Calculated properties

Ag5 supported on 4H-SiC(0001) with one H bonded to every surface Si atom, non-reacted adsorption configuration / r²SCAN+rVV10 (remark: this method missed its lab check; the flat form isn't level) / energy of the heaped or upright form less the flat-lying form: 0.00 eV
the reaction MoNF* → MoN* + F* on Mo/N-terminated β-Mo2N(001) / rev-vdW-DF2 (remark: this method puts whole depositions too far uphill) / reaction energy with each species adsorbed separately: 0.73 eV
attack by H3PO4(aq) on the SiON model cluster Si(OSiH3)3-NHSiH3 with rupture of the Si–N bond, associative attack at 1 molar etchant, with 3 more water molecules included explicitly / ωB97M-V/C-PCM//B3LYP-D4 (remark: this method missed its lab check; the change with temperature is unreliable; ωB97M-V's Si-N barriers are far below those from measured etch rates) / log10 of the Eyring rate constant per bond (s⁻¹) at 80 °C and 1 M etchant: 2.0 / log10 of the Eyring rate constant per bond (s⁻¹) at 160 °C and 1 M etchant: 1.9
cubic rocksalt (B1) Al0.67Sc0.33N with 8.33% indium substitution on the cation sublattice, stress-free, Al28Sc16In4N48 SQS supercell, one configuration / DFT-r2SCAN (remark: the same calculation in r2SCAN+rVV10 missed its lab check) / E − Ewz: 194.9 meV per formula unit
clean Mo(110) surface, surface Mo atom (bonded to 10 Mo, and to C and Mo of the adsorbate; 0.1 Å above the adsorbate-free surface's top heavy atom) beside intact adsorbed Mo(C6H6)2, adsorbed at a surface density of 0.89 × 10¹⁴ per cm² / r²SCAN ΔSCF on r²SCAN+rVV10 geometries (remark: its lab check passed, but had no case like this; partly dissociated, with a bond stretched by over 18%; at best metastable, as a reacted form is lower) / binding energy Eb of the molybdenum 3d5/2 level with respect to the Fermi energy after calibration to one experimental line: 227.87 eV / molybdenum 3d5/2 core-electron binding energy shift (ΔCEBE) from the same level in the substrate: -0.02 eV / initial-state term of ΔEB(Mo 3d5/2) relative to the substrate line: 0.06 eV / final-state (screening) contribution to the Mo 3d5/2 binding energy shift from the substrate line: -0.08 eV
wet chemical oxidation of the Si-Si bond of Si(SiH3)2(OH)-SiH3 (Si cluster model) with aqueous H2O2, stepwise oxidative pathway, 1 M etchant, 2 added explicit waters / PBE0-D3(BJ)/SMD//B3LYP-D4 (remark: this method missed its lab check; in ωB97M-V/SMD it lies below a neighboring minimum, so is no barrier from that side) / Gibbs activation energy ΔG‡ of TS1 measured from the separate reactants (2 H transfers with formation of the Si-O bond, 25 °C): 83.2 kJ mol⁻¹
Ga(CH3)3 + AlCl3 → Ga(CH3)2Cl + Al(CH3)Cl2 (gas-phase ligand exchange) / ωB97X-D3(BJ) / Ga–Cl internuclear separation for the new bond in the first-listed product: 2.17 Å / Mayer bond order (MBO) of the newly formed Ga–Cl bond in the first product: 1.04 / Hirshfeld partial charge on the Ga atom of the first product: 0.53 e / new Al–C bond length in the second product: 1.93 Å / Mayer bond index for the Al-C bond formed in the second product: 1.13 / partial atomic charge of aluminum in the second product (Hirshfeld method): 0.56 e
SrTiO3 with the perovskite structure, (110) film, -0.5% biaxial epitaxial strain, Cm phase, apc ≤ bpc / r²SCAN+rVV10 (remark: not checked against measurements; functionals disagree on whether it's polar; its symmetry isn't settled; omits the quantum motion that keeps real SrTiO3 non-polar) / mean polar off-centring of titanium along the a axis: 0.021 Å / mean Ti polar displacement ⟨ub⟩: 0.022 Å / mean Ti polar displacement along the c axis: 0.000 Å
nickel monosilicide (NiSi) (space group Pnma), MnP-type, b < a < c, (010)[001] shear, all other stress components relaxed / DFT-r2SCAN / min. phonon freq. (10.5% shear strain, small-supercell q-points, excl. Γ acoustic modes, imaginary if < 0): 3.82 THz
5-layer stack of WSe2 in AbA BcB CaC AcA CaC stacking, stacking order: bottom → top, anions: uppercase / r²SCAN+rVV10 (remark: not checked against measurements) / mean on-site electrostatic potential of layer 5 with respect to that of layer 4 (layers labeled from the bottom): -7.3 mV / net electron transfer from layer 4 to the overlying layer 5: 0.10 ×10¹² cm⁻²
Σ13 (510)[001] symmetric tilt grain boundary in fluorite NiSi2 / PBEsol + Landauer transport (remark: the same calculation in r2SCAN missed its lab check on pure metals' clean boundaries; a lower structure may exist) / RA: 3.05 fΩ m² / mean probability of electron backscattering at the interface: 62.8 % / G/A (Landauer): 0.2058 ×10¹⁵ S/m²
hydroxyl-terminated β-Ga2O3(010), 5.8 terminal OH and 5.8 bridging OH per nm², reaction O-H* + SnMe(NMe2)3 → O-SnMe(NMe2)2* + HNMe2 (first ligand exchange), 1.37 nm² slab cell / r²SCAN+rVV10 (remark: this method missed its lab check on barriers; a barrierless path may exist) / forward reaction barrier from the adsorbed state: 0.13 eV / transition state energy with respect to the isolated reactants: -1.11 eV / reverse activation energy from the adsorbed products: 0.88 eV / overall energy barrier including desorption (largest rise from any state to a later one): 1.12 eV